Calculated properties

PET-MAD-S 1.6 (machine-learned potential) gives hexagonal Tl3ClBr2 (P-6m2) a bulk modulus of 19 GPa.

SevenNet-0 (machine-learned potential) gives WZ aluminum arsenide (+1.5% biaxial strain in the (0001) plane) an energy relative to the unstrained cell of 4.476 meV/atom and a mean in-plane stress, positive in tension of 1.977 GPa.

vdW-DF2 predicts that tetragonal PZT 50/50 (Pb2ZrTiO6) (P4/mmm) (remark: doubtful: it includes the strain energy of another functional's geometry) has a formation energy of -2.75 eV per atom.

PET-OMat-S (machine-learned potential) gives cubic Mn3RhN (Pm-3m) (at 12 GPa) a lowest optical phonon at the zone centre (negative if imaginary) of 119.4 cm⁻¹.

revPBE predicts that Nb2HfSi6 (C222) has a volume of 15.4 Å³ per atom.

GGA-PBE gives Zr3GeO8 (C2/m) a hole mass (harmonic mean over directions) of 2.103 m_e, a shear modulus (Hill average) of 95.42 GPa, a Young's modulus (Hill average) of 245.8 GPa, a Poisson's ratio (Hill average) of 0.288 and a longitudinal speed of sound in a polycrystal of 7.728 km/s.

PET-OMat-S (machine-learned potential) gives orthorhombic HfTiGa4 (Pmmm) a volume of 17.1 Å³ per atom.

GGA-PBEsol gives orthorhombic TaSb2BiO10 (Amm2) a formation energy of -1.43 eV per atom.